First-principles data

1. CdGeLi2Se4 (I-4, #82), neutral germanium vacancy, in the germanium-rich limit: r²SCAN+rVV10 energy of formation 3.6 eV
2. scheelite-type AgO4Tc (I4_1/a, #88), neutral silver vacancy, in the silver-rich limit: r2SCAN energy of formation 1.8 eV
3. palmierite-type O8Sr3V2, neutral oxygen vacancy, in the oxygen-rich limit: r2SCAN energy of formation 5.4 eV
4. ZrSnBr6 (P312), neutral Br vacancy, Br-rich: r²SCAN+rVV10 energy of formation 2.7 eV
5. Pt3Ti (Pmmn, #59), neutral titanium vacancy, in the titanium-rich limit: r2SCAN energy of formation 4.7 eV
6. Bi2KO6Rb (R3, #146), neutral oxygen vacancy, in the oxygen-rich limit: r2SCAN energy of formation 1.5 eV
7. Al4As4GeO18 (P1, #1), neutral oxygen vacancy, in the oxygen-rich limit: r2SCAN energy of formation 2.3 eV
8. NaO6TeV (Ima2, #46), neutral oxygen vacancy, in the oxygen-rich limit: r²SCAN+U energy of formation 2.1 eV
9. Cu12La7O36Sr5 (C2, #5), neutral oxygen vacancy, in the oxygen-rich limit: r2SCAN energy of formation 0.2 eV
10. O7SnTiY2 (Imma, #74), neutral oxygen vacancy, in the oxygen-rich limit: r2SCAN energy of formation 4.2 eV
11. B2O6SnZn (R-3, #148), neutral oxygen vacancy, in the oxygen-rich limit: r2SCAN energy of formation 5.4 eV
12. S2Zn (P-42_1m, #113), neutral zinc vacancy, in the zinc-rich limit: r2SCAN energy of formation 3.5 eV
13. Pt3Cu2Zn (Cmmm), neutral Zn vacancy, Zn-rich: r2SCAN energy of formation 2.5 eV
14. AlLiSe4Zn2 (I-4, #82), neutral aluminum vacancy, in the aluminum-rich limit: r2SCAN energy of formation 5.7 eV